Calculated properties

[ωB97M-V//r2SCAN+rVV10] methylated amorphous SiO₂ with 2.8 × 10¹⁴ Si-CH₃/cm² and 1.4 × 10¹⁴ OH/cm² (SiOCH model), reaction Ru(dmbd)(CO)3 → Ru(dmbd)(CO)2* + CO (Ru(dmbd)(CO)3 = tricarbonyl(2,3-dimethylbutadiene)ruthenium), 1.45 nm² cell (remark: r2SCAN+rVV10 missed its lab check on barriers; one patch of a glass that a learned potential made; the slab may have a lower form): activation energy from the adsorbed state = 1.65 eV, E_TS relative to the separated reactants = 0.92 eV
[r2SCAN+rVV10] H-capped silicon (100)-(2×1) surface, one H on each atom of the dimers, reaction BuSH → SBu* + H* (by S-H scission, opening one of the surface's Si-Si bonds; BuSH = butanethiol), 1.18 nm² cell (remark: this method missed its lab check on barriers): activation energy from the adsorbed state = 1.40 eV, E_TS relative to the separated reactants = 1.03 eV